Crystal  Case  Method  Average distance between the defect Si atom and 2 neighboring N atoms [Å]  Total magnetic moment (spin contribution) [μ_B]
w-aluminum nitride  Ca atom occupying an Al lattice site neighboring a Si atom occupying an Al lattice site, charge state 0, C1 symmetry  DFT-r2SCAN  1.743  0